First-principles data

monoclinic gallium oxide, V_O-Zr_Ga associate, on the Ga site with 6 O neighbours at a mean 2.00 Å and the O site with 3 Ga neighbours at a mean 1.87 Å, net spin 0 μB at charge +1 and 1 μB at charge 0 by HSE06 hybrid DFT (remark: the pair isn't bound at some charges; such values missed their lab check) → Franck–Condon relaxation energy in charge state +1 after a vertical transition from charge state 0 1.21 eV, Huang–Rhys factor S for relaxation in charge state +1 from the geometry of charge state 0 49, effective vibrational energy ħΩ of the charge +1 state along the +1/0 configuration coordinate 20 meV, effective vibrational energy ħΩ of the charge 0 state along the +1/0 configuration coordinate 25 meV
rhombohedral lanthanum aluminate, point defect Mg_Al, net spin 3 μB at charge +2 and 2 μB at charge +1 by HISS (remark: from an extrapolated curve; such values missed their lab check) → Franck–Condon relaxation energy in charge state +2 after a vertical transition from charge state +1 1.11 eV, Huang–Rhys factor S for relaxation in charge state +2 from the geometry of charge state +1 30
4H-silicon carbide, V_C-Ge_Si associate, on the hexagonal site of Si and the quasi-cubic site of C, net spin 0 μB at charge +2 and 1 μB at charge +1 by DD-r²SCAN (remark: such values missed their lab check) → Franck–Condon relaxation energy in charge state +2 after a vertical transition from charge state +1 0.61 eV, Huang–Rhys factor S for relaxation in charge state +2 from the geometry of charge state +1 15, effective vibrational energy ħΩ of the charge +2 state along the +2/+1 configuration coordinate 37 meV, Franck–Condon relaxation energy in charge state +1 after a vertical transition from charge state +2 0.52 eV, Huang–Rhys factor S for relaxation in charge state +1 from the geometry of charge state +2 13, effective vibrational energy ħΩ of the charge +1 state along the +2/+1 configuration coordinate 36 meV
diamond-cubic Ge in Fd-3m, Si on Ge's site next to a vacancy of Ge, net spin 2 μB at charge -2 and 1 μB at charge -3 by HSE06 hybrid DFT (remark: the spin is unsure; the pair isn't bound at some charges; depends on the cell's size; such values missed their lab check) → Franck–Condon relaxation energy in charge state -2 after a vertical transition from charge state -3 0.06 eV, Huang–Rhys factor S for relaxation in charge state -2 from the geometry of charge state -3 5.7, effective vibrational energy ħΩ of the charge -2 state along the -2/-3 configuration coordinate 10 meV, Franck–Condon relaxation energy in charge state -3 after a vertical transition from charge state -2 0.08 eV, Huang–Rhys factor S for relaxation in charge state -3 from the geometry of charge state -2 7.0, effective vibrational energy ħΩ of the charge -3 state along the -2/-3 configuration coordinate 11 meV
magnesium oxide (MgO) in Fm-3m, point defect Hg_Mg, net spin 1 μB at charge +1 and 0 μB at charge 0 by DD-r²SCAN (remark: such values missed their lab check) → Franck–Condon relaxation energy in charge state +1 after a vertical transition from charge state 0 1.09 eV, Huang–Rhys factor S for relaxation in charge state +1 from the geometry of charge state 0 16, effective vibrational energy ħΩ of the charge +1 state along the +1/0 configuration coordinate 58 meV, Franck–Condon relaxation energy in charge state 0 after a vertical transition from charge state +1 1.25 eV, Huang–Rhys factor S for relaxation in charge state 0 from the geometry of charge state +1 18, effective vibrational energy ħΩ of the charge 0 state along the +1/0 configuration coordinate 62 meV
bixbyite indium oxide, point defect Ag_In, on the In site with 6 O neighbours at a mean 2.18 Å, net spin 1 μB at charge +1 and 0 μB at charge 0, in a metastable form at charge 0 by HISS (remark: such values missed their lab check) → Franck–Condon relaxation energy in charge state +1 after a vertical transition from charge state 0 0.90 eV, Huang–Rhys factor S for relaxation in charge state +1 from the geometry of charge state 0 23, effective vibrational energy ħΩ of the charge +1 state along the +1/0 configuration coordinate 35 meV, Franck–Condon relaxation energy in charge state 0 after a vertical transition from charge state +1 1.04 eV, Huang–Rhys factor S for relaxation in charge state 0 from the geometry of charge state +1 29, effective vibrational energy ħΩ of the charge 0 state along the +1/0 configuration coordinate 31 meV
corundum (alumina), point defect Cu_i, net spin 1 μB at charge 0 and 0 μB at charge -1, in a metastable form at charge -1 by HSE06 hybrid DFT (remark: one charge is never the lowest (negative U); such values missed their lab check) → Franck–Condon relaxation energy in charge state 0 after a vertical transition from charge state -1 1.61 eV, Huang–Rhys factor S for relaxation in charge state 0 from the geometry of charge state -1 56, effective vibrational energy ħΩ of the charge 0 state along the 0/-1 configuration coordinate 23 meV, Franck–Condon relaxation energy in charge state -1 after a vertical transition from charge state 0 1.30 eV, Huang–Rhys factor S for relaxation in charge state -1 from the geometry of charge state 0 41, effective vibrational energy ħΩ of the charge -1 state along the 0/-1 configuration coordinate 24 meV
alpha-quartz silica, V_O-C_Si associate, net spin 0 μB at charge -2 and 1 μB at charge -3, in a metastable form at charge -2 by DD-r²SCAN (remark: it has rearranged away from the named sites; an unsure charge correction; such values missed their lab check) → Franck–Condon relaxation energy in charge state -2 after a vertical transition from charge state -3 2.74 eV
diamond cubic Si in Fd-3m, Au on Si's site next to interstitial C, net spin 0 μB at charge -1 and 1 μB at charge -2 by HSE06 hybrid DFT (remark: the same atoms are lower as another defect; the spin is unsure; may be a broken-symmetry spin state; such values missed their lab check) → Franck–Condon relaxation energy in charge state -1 after a vertical transition from charge state -2 0.10 eV, Huang–Rhys factor S for relaxation in charge state -1 from the geometry of charge state -2 4.8, effective vibrational energy ħΩ of the charge -1 state along the -1/-2 configuration coordinate 21 meV, Franck–Condon relaxation energy in charge state -2 after a vertical transition from charge state -1 0.10 eV, Huang–Rhys factor S for relaxation in charge state -2 from the geometry of charge state -1 4.6, effective vibrational energy ħΩ of the charge -2 state along the -1/-2 configuration coordinate 21 meV
wurtzite AlN in P63mc, interstitial N, net spin 2 μB at charge +1 and 1 μB at charge 0 by r2SCAN meta-GGA (remark: such values missed their lab check) → Franck–Condon relaxation energy in charge state +1 after a vertical transition from charge state 0 1.22 eV, Huang–Rhys factor S for relaxation in charge state +1 from the geometry of charge state 0 25, effective vibrational energy ħΩ of the charge +1 state along the +1/0 configuration coordinate 44 meV, Franck–Condon relaxation energy in charge state 0 after a vertical transition from charge state +1 1.17 eV, Huang–Rhys factor S for relaxation in charge state 0 from the geometry of charge state +1 21, effective vibrational energy ħΩ of the charge 0 state along the +1/0 configuration coordinate 52 meV
molybdenite (molybdenum disulfide) in P63/mmc, point defect Re_Mo, net spin 0 μB at charge +1 and 1 μB at charge 0 by r2SCAN meta-GGA (remark: from an extrapolated curve; such values missed their lab check) → Franck–Condon relaxation energy in charge state 0 after a vertical transition from charge state +1 0.10 eV, Huang–Rhys factor S for relaxation in charge state 0 from the geometry of charge state +1 5.7
tetragonal SrTiO3 in I4/mcm, vacancy of Ti, net spin 0 μB at charge 0 and 1 μB at charge -1, in a metastable form at charge 0 by HSE06 hybrid DFT (remark: a lower electronic state was found; one charge is never the lowest (negative U); one charge would lose its carrier to a band; depends on the cell's size; may include a distortion of the host itself; such values missed their lab check) → Franck–Condon relaxation energy in charge state 0 after a vertical transition from charge state -1 0.89 eV, Huang–Rhys factor S for relaxation in charge state 0 from the geometry of charge state -1 36, effective vibrational energy ħΩ of the charge 0 state along the 0/-1 configuration coordinate 18 meV, Franck–Condon relaxation energy in charge state -1 after a vertical transition from charge state 0 1.27 eV, Huang–Rhys factor S for relaxation in charge state -1 from the geometry of charge state 0 42, effective vibrational energy ħΩ of the charge -1 state along the 0/-1 configuration coordinate 25 meV
wurtzite GaN in P63mc, Mn on Ga's site next to a vacancy of N, net spin 3 μB at charge +2 and 4 μB at charge +1 by r2SCAN meta-GGA (remark: such values missed their lab check) → Franck–Condon relaxation energy in charge state +2 after a vertical transition from charge state +1 0.57 eV, Huang–Rhys factor S for relaxation in charge state +2 from the geometry of charge state +1 24, effective vibrational energy ħΩ of the charge +2 state along the +2/+1 configuration coordinate 19 meV, Franck–Condon relaxation energy in charge state +1 after a vertical transition from charge state +2 0.78 eV, Huang–Rhys factor S for relaxation in charge state +1 from the geometry of charge state +2 29, effective vibrational energy ħΩ of the charge +1 state along the +2/+1 configuration coordinate 23 meV
IGZO (InGaZnO4) in P2/m, V_Ga-W_In associate, with its cations ordered, on the In site with 6 O neighbours at a mean 2.19 Å, net spin 0 μB at charge 0 and 1 μB at charge -1, in a metastable form at charge 0 by DD-r²SCAN (remark: the same atoms are lower as another defect; such values missed their lab check) → Franck–Condon relaxation energy in charge state 0 after a vertical transition from charge state -1 1.17 eV, Huang–Rhys factor S for relaxation in charge state 0 from the geometry of charge state -1 44, effective vibrational energy ħΩ of the charge 0 state along the 0/-1 configuration coordinate 22 meV, Franck–Condon relaxation energy in charge state -1 after a vertical transition from charge state 0 1.22 eV, Huang–Rhys factor S for relaxation in charge state -1 from the geometry of charge state 0 47, effective vibrational energy ħΩ of the charge -1 state along the 0/-1 configuration coordinate 22 meV
monoclinic hafnium oxide in P21/c, La_Hf-C_O associate, on the O site with 4 Hf neighbours at a mean 2.20 Å, net spin 0 μB at charge -1 and 1 μB at charge -2, in a metastable form at charge -2 by HISS (remark: a lower electronic state was found; from an extrapolated curve; such values missed their lab check) → Franck–Condon relaxation energy in charge state -2 after a vertical transition from charge state -1 2.98 eV, Huang–Rhys factor S for relaxation in charge state -2 from the geometry of charge state -1 97
hexagonal lanthanum oxide in P-3m1, vanadium-on-La substitution, net spin 3 μB at charge -1 and 4 μB at charge -2, in a metastable form at charge -1 by r2SCAN meta-GGA (remark: it has rearranged away from the named sites; such values missed their lab check) → Franck–Condon relaxation energy in charge state -1 after a vertical transition from charge state -2 1.09 eV, Huang–Rhys factor S for relaxation in charge state -1 from the geometry of charge state -2 34, effective vibrational energy ħΩ of the charge -1 state along the -1/-2 configuration coordinate 27 meV, effective vibrational energy ħΩ of the charge -2 state along the -1/-2 configuration coordinate 27 meV
rutile titanium dioxide, point defect Tc_Ti, net spin 3 μB at charge 0 and 2 μB at charge -1 by DD-r²SCAN (remark: depends on the cell's size; such values missed their lab check) → Franck–Condon relaxation energy in charge state 0 after a vertical transition from charge state -1 0.88 eV, Huang–Rhys factor S for relaxation in charge state 0 from the geometry of charge state -1 21, effective vibrational energy ħΩ of the charge 0 state along the 0/-1 configuration coordinate 34 meV, effective vibrational energy ħΩ of the charge -1 state along the 0/-1 configuration coordinate 32 meV
HZO (HfZrO4) in Pc, H_i-W_Hf associate, net spin 2 μB at charge +1 and 1 μB at charge 0, in a metastable form at charge +1 by DD-r²SCAN (remark: a lower electronic state was found; such values missed their lab check) → Franck–Condon relaxation energy in charge state +1 after a vertical transition from charge state 0 3.29 eV
diamond (carbon), point defect Au_C, net spin 1 μB at charge +2 and 2 μB at charge +1 by HSE06 hybrid DFT (remark: the spin is unsure; such values missed their lab check) → Franck–Condon relaxation energy in charge state +2 after a vertical transition from charge state +1 0.20 eV, Huang–Rhys factor S for relaxation in charge state +2 from the geometry of charge state +1 6.9, effective vibrational energy ħΩ of the charge +2 state along the +2/+1 configuration coordinate 29 meV, Franck–Condon relaxation energy in charge state +1 after a vertical transition from charge state +2 0.18 eV, Huang–Rhys factor S for relaxation in charge state +1 from the geometry of charge state +2 6.3, effective vibrational energy ħΩ of the charge +1 state along the +2/+1 configuration coordinate 29 meV
sinoite (disilicon dinitride oxide), point defect O_N, net spin 0 μB at charge -1 and 1 μB at charge -2, in a metastable form at charge -2 by DD-r²SCAN (remark: one charge is never the lowest (negative U); such values missed their lab check) → Franck–Condon relaxation energy in charge state -1 after a vertical transition from charge state -2 1.91 eV, Huang–Rhys factor S for relaxation in charge state -1 from the geometry of charge state -2 49, effective vibrational energy ħΩ of the charge -1 state along the -1/-2 configuration coordinate 35 meV, Franck–Condon relaxation energy in charge state -2 after a vertical transition from charge state -1 1.25 eV, Huang–Rhys factor S for relaxation in charge state -2 from the geometry of charge state -1 35, effective vibrational energy ħΩ of the charge -2 state along the -1/-2 configuration coordinate 31 meV
cubic yttrium oxide in Ia-3, point defect Si_Y, on the Y site with 6 O neighbours at a mean 2.28 Å, net spin 0 μB at charge +1 and 1 μB at charge 0 by DD-r²SCAN (remark: one charge is never the lowest (negative U); such values missed their lab check) → Franck–Condon relaxation energy in charge state +1 after a vertical transition from charge state 0 1.22 eV, Huang–Rhys factor S for relaxation in charge state +1 from the geometry of charge state 0 32, effective vibrational energy ħΩ of the charge +1 state along the +1/0 configuration coordinate 34 meV, Franck–Condon relaxation energy in charge state 0 after a vertical transition from charge state +1 1.08 eV, Huang–Rhys factor S for relaxation in charge state 0 from the geometry of charge state +1 28, effective vibrational energy ħΩ of the charge 0 state along the +1/0 configuration coordinate 33 meV
bromellite (beryllium oxide), point defect B_Be, net spin 0 μB at charge +1 and 1 μB at charge 0 by DD-r²SCAN (remark: one charge is never the lowest (negative U); such values missed their lab check) → Franck–Condon relaxation energy in charge state +1 after a vertical transition from charge state 0 3.99 eV
zircon-type hafnium silicate, point defect Sc_Hf, net spin 2 μB at charge +1 and 1 μB at charge 0 by HISS (remark: the same atoms are lower as another defect; from an extrapolated curve; such values missed their lab check) → Franck–Condon relaxation energy in charge state +1 after a vertical transition from charge state 0 1.36 eV, Huang–Rhys factor S for relaxation in charge state +1 from the geometry of charge state 0 33
wurtzite ZnO in P63mc, Ag on Zn's site next to a vacancy of O, net spin 1 μB at charge +2 and 0 μB at charge +1 by r2SCAN meta-GGA (remark: one charge would lose its carrier to a band; such values missed their lab check) → Franck–Condon relaxation energy in charge state +1 after a vertical transition from charge state +2 0.79 eV